We ran r²SCAN on InLiO8W2 [C2/c, #15] and found that its bulk modulus is 101 GPa. When AgCaGe2Zn [I-4m2, #119] is calculated with r²SCAN, the resistivity times mean free path along worst axis is 23.6 ×10⁻¹⁶ Ω m². We ran r²SCAN+rVV10 on CdCl6GeMg [P42nm, #102] and found that its distance to the next valence band is 0.00 eV. When Fe8TaTi3 [R3m, #160] is calculated with r²SCAN, the volume is 13.3 Å³ per atom.